[PET-OMAD-S (machine-learned potential)] Ta2Nb5 in No. 139: ΔHf = 0.00 eV atom⁻¹
[DFT (PBEsol)] RbAlSi in No. 187, on the lattice of CsAlSi (remark: without LO-TO splitting): top zone-centre optical mode = 432 cm-1